First-principles data

MoTiAs4 (Cm, #8)
functional: r²SCAN
states at the Fermi level: 0.057 per eV per atom

Y6NS5 (C2/m, #12)
functional: r²SCAN
states at the Fermi level: 0.35 per eV per atom

Sc3OsO (Cmcm)
functional: r²SCAN
states at the Fermi level: 0.69 per eV per atom

Al2Pt2PdLa (P-3m1, #164)
functional: r²SCAN
states at the Fermi level: 0.45 per eV per atom

CuIrCa2 (Amm2, #38)
functional: r²SCAN
states at the Fermi level: 0.37 per eV per atom

PtBa8N2 (C2/c, #15)
functional: r2SCAN+rVV10
states at the Fermi level: 0.54 per eV per atom

Ga6TcGd2 (Fm-3m, #225)
functional: r²SCAN
states at the Fermi level: 0.35 per eV per atom

Sc3Rh4Sn (R-3m)
functional: r²SCAN
states at the Fermi level: 0.76 per eV per atom

Ga2InBa8 (Imm2, #44)
functional: r²SCAN
states at the Fermi level: 0.64 per eV per atom

Al12Ni7 (P-1, #2)
functional: r²SCAN
states at the Fermi level: 0.25 per eV per atom

KHg2F7 (Cmmm)
functional: r²SCAN
states at the Fermi level: 0.27 per eV per atom

PbAu2Rb2 (C2/c, #15)
functional: r²SCAN
states at the Fermi level: 0.21 per eV per atom

In3Au3Sb (R-3, #148)
functional: r²SCAN
states at the Fermi level: 0.36 per eV per atom

PdPtGe2 (Pmn21)
functional: r²SCAN
states at the Fermi level: 0.26 per eV per atom

Pd3RhSi2 (Pmc21, #26)
functional: r²SCAN
states at the Fermi level: 0.24 per eV per atom

PaNiLa2S5 (Cmc21, #36)
functional: r²SCAN
states at the Fermi level: 0.14 per eV per atom